First-principles data

At the rev-vdW-DF2 level, the reaction AlHCl2* → AlHCl* + Cl* on Al/Ru-terminated RuAl(110) shows a Al-Cl distance in the transition state (breaking bond) of 2.64 Å, a magnitude of the transition state's imaginary frequency (rigid slab) of 54 cm-1, a net Bader charge on the adsorbate in the transition state of 0.12 e and a zero-point correction to the forward barrier of -0.02 eV.
According to rev-vdW-DF2, the reaction AlCl3* → AlCl2* + Cl* on Al/Ni-terminated NiAl(110) precovered with 3.0 (EtCp) per nm² (1.64 nm² cell) has a Al-Cl distance in the transition state (breaking bond) of 2.96 Å, a magnitude of the transition state's imaginary frequency (rigid slab) of 60 cm-1, a net Bader charge on the adsorbate in the transition state of -0.40 e and a zero-point correction to the forward barrier of -0.02 eV.